Q: What does PBE0-D3(BJ)/SMD//B3LYP-D4 give for the aqueous HCl + Al(NH₂)₂(NH₃)(NHAl(NH₂)₂(NH₃)) reaction that gives AlCl(NH₂)₂(NH₃) + Al(NH₂)₃(NH₃) (1 M in pure H2O, no dissociation, no explicit solvent waters) (remark: checked against only a few measurements)?
A: The free energy of reaction ΔGr (T = 25 °C) is -95.5 kJ/mol.

Task: estimate the DLPNO-CCSD(T)/CBS//B3LYP-D4 plus ωB97M-V/SMD solvation result for the reaction HOCl + GeH₃(GeH₃) → HCl + GeH₂(OH)(GeH₃) in aqueous solution (1 M in pure H2O, no dissociation, no explicit solvent waters) (remark: checked against only a few measurements).
Answer: free energy of reaction ΔGr (T = 25 °C) -272.4 kJ/mol